Calculated properties

bismuth copper oxysulfide [P4/nmm] was studied in r2SCAN meta-GGA, where its net spin moment equals 0.0 μ_B/atom.

Within r2SCAN meta-GGA, nickel diantimonide [Pnnm] is found to have a net spin moment of 0.0 μ_B/atom.

Within r2SCAN meta-GGA, Ca4N2BrF [Pm] is found to have a net spin moment of 0.0 μ_B/atom.

Within r2SCAN meta-GGA, TiNb2C3 [C2/m] is found to have a net spin moment of 0.0 μ_B/atom.